Computed values

* Ga-1212 Sr<sub>2</sub>EuCu<sub>2</sub>GaO<sub>7</sub>: r2SCAN+U mean Bader charge (Sr) 1.61 e, mean Bader charge (Eu) 2.04 e, mean Bader charge (Cu) 1.11 e, mean Bader charge (Ga) 1.85 e, mean Bader charge (O) -1.33 e
* Cl4 F2 K2 Mn1 [#12]: r2SCAN+U electrons per atom (filled shells, K 3p) 6.0, band centre from the valence band top (filled shells, K 3p) -11.33 eV, electrons per atom (filled shells, Mn 3d) 4.9, band centre from the valence band top (filled shells, Mn 3d) -4.02 eV, electrons per atom (filled shells, Cl 3p) 5.5, band centre from the valence band top (filled shells, Cl 3p) -1.55 eV